{"compound": "Pb2ZnO3", "space_group": "Immm", "method": "HSE", "remark": "without LO-TO splitting", "maximum zone-center phonon frequency (no LO-TO splitting) [1/cm]": 546}
{"compound": "NaAlSe2", "space_group": "C2/c, monoclinic", "system": "under biaxial strain of +1.6% in the (001) plane, other dimensions fixed", "method": "GGA-PBEsol", "remark": "without LO-TO splitting", "maximum zone-center phonon frequency (no LO-TO splitting) [1/cm]": 407}
{"compound": "Ni5Ge", "space_group": "Cmmm", "system": "on the lattice of Ni5Si", "method": "r²SCAN", "remark": "without LO-TO splitting", "maximum zone-center phonon frequency (no LO-TO splitting) [1/cm]": 316}
{"compound": "Sc3As2S", "space_group": "Immm, orthorhombic", "method": "HISS", "remark": "without LO-TO splitting", "maximum zone-center phonon frequency (no LO-TO splitting) [1/cm]": 286}
{"compound": "Zr3VP4", "space_group": "P3m1, trigonal", "method": "HSE", "remark": "without LO-TO splitting", "maximum zone-center phonon frequency (no LO-TO splitting) [1/cm]": 408}
{"compound": "Sr2MgAlIn2", "space_group": "Cm", "system": "+0.75% uniaxial strain along [010]", "method": "GGA-PBEsol", "remark": "without LO-TO splitting", "maximum zone-center phonon frequency (no LO-TO splitting) [1/cm]": 235}
{"compound": "SrTe", "space_group": "P63/mmc, hexagonal", "system": "P = 6 GPa", "method": "DFT-LDA", "remark": "without LO-TO splitting", "maximum zone-center phonon frequency (no LO-TO splitting) [1/cm]": 190}
{"compound": "Ba2Zn4Bi3P", "space_group": "C222, orthorhombic", "system": "(001)-plane biaxial strain: +3%", "method": "PET-MAD-S 1.6 (machine-learned potential)", "remark": "doubtful: it relaxed to a cell whose proportions differ from the given one's by over 8%; without LO-TO splitting", "maximum zone-center phonon frequency (no LO-TO splitting) [1/cm]": 196}
{"compound": "InAl4SbAs4", "space_group": "R3m, rhombohedral", "system": "(11-20)-plane biaxial strain: +1%", "method": "HSE", "remark": "without LO-TO splitting", "maximum zone-center phonon frequency (no LO-TO splitting) [1/cm]": 375}
{"compound": "SrCa2Ga4", "space_group": "Immm", "system": "+2.4% biaxial strain in the (001) plane", "method": "GGA-PBEsol", "remark": "doubtful: the k-mesh, or the interpolation on it, may be too coarse; without LO-TO splitting", "maximum zone-center phonon frequency (no LO-TO splitting) [1/cm]": 206}
{"compound": "Pb3Sn2S2Se3", "space_group": "R3m, rhombohedral", "system": "(11-20)-plane biaxial strain: -1.5%", "method": "r²SCAN", "remark": "without LO-TO splitting", "maximum zone-center phonon frequency (no LO-TO splitting) [1/cm]": 226}
{"compound": "Cu3Au-type VPt3", "system": "uniaxially strained by +3% along [001], zero transverse strain", "method": "MEAM (force field)", "remark": "without LO-TO splitting", "maximum zone-center phonon frequency (no LO-TO splitting) [1/cm]": 257}
{"compound": "χ-WCo3", "system": "(10-10)-plane biaxial strain: +3%", "method": "CHGNet 0.3.0 (machine-learned potential)", "remark": "without LO-TO splitting", "maximum zone-center phonon frequency (no LO-TO splitting) [1/cm]": 195}
{"compound": "TiMnGa", "space_group": "I4mm, tetragonal", "system": "cell parameters taken from VMnGa", "method": "PET-OMat-S (machine-learned potential)", "remark": "without LO-TO splitting", "maximum zone-center phonon frequency (no LO-TO splitting) [1/cm]": 348}
{"compound": "D019 Mn3Ge", "method": "GGA-PBEsol", "remark": "without LO-TO splitting", "maximum zone-center phonon frequency (no LO-TO splitting) [1/cm]": 311}
{"compound": "W2TiCuAl8", "space_group": "P312, trigonal", "method": "GGA-PBEsol", "remark": "without LO-TO splitting", "maximum zone-center phonon frequency (no LO-TO splitting) [1/cm]": 393}